Simulation summary

Q: What does HSE06 with spin-orbit coupling give for NaHgPO4 [Cmcm]?
A: The excess of the least direct gap over the band gap by HSE06 with spin-orbit coupling is 0.37 eV and the narrowing of HSE06's band gap by spin-orbit coupling is 0.05 eV.

Q: What does HSE06 with spin-orbit coupling give for ReSiB2P3 [P63mc]?
A: The excess of the least direct gap over the band gap by HSE06 with spin-orbit coupling is 0.15 eV and the narrowing of HSE06's band gap by spin-orbit coupling is 0.05 eV.

Task: estimate the HSE06 with spin-orbit coupling result for NaVN2 [P4/nmm].
Answer: excess of the least direct gap over the band gap by HSE06 with spin-orbit coupling 0.00 eV and narrowing of HSE06's band gap by spin-orbit coupling 0.02 eV

Q: What does HSE06 with spin-orbit coupling give for ScNiAs [F-43m]?
A: The excess of the least direct gap over the band gap by HSE06 with spin-orbit coupling is 0.93 eV and the narrowing of HSE06's band gap by spin-orbit coupling is 0.03 eV.

Task: estimate the HSE06 with spin-orbit coupling result for thallium magnesium fluoride (TlMgF3) [Pm-3m].
Answer: excess of the least direct gap over the band gap by HSE06 with spin-orbit coupling 0.13 eV and narrowing of HSE06's band gap by spin-orbit coupling 0.22 eV

Task: estimate the HSE06 with spin-orbit coupling result for NiPdO4 [P2/c].
Answer: excess of the least direct gap over the band gap by HSE06 with spin-orbit coupling 0.11 eV and narrowing of HSE06's band gap by spin-orbit coupling 0.00 eV

Task: estimate the HSE06 with spin-orbit coupling result for ZnInIO6 [P42nm].
Answer: excess of the least direct gap over the band gap by HSE06 with spin-orbit coupling 0.00 eV and narrowing of HSE06's band gap by spin-orbit coupling -0.01 eV

Task: estimate the HSE06 with spin-orbit coupling result for Mg2HfTa6O11 [P-3m1].
Answer: excess of the least direct gap over the band gap by HSE06 with spin-orbit coupling 0.00 eV and narrowing of HSE06's band gap by spin-orbit coupling 0.07 eV

Task: estimate the HSE06 with spin-orbit coupling result for WB2P4 [P63mc].
Answer: excess of the least direct gap over the band gap by HSE06 with spin-orbit coupling 0.32 eV and narrowing of HSE06's band gap by spin-orbit coupling 0.27 eV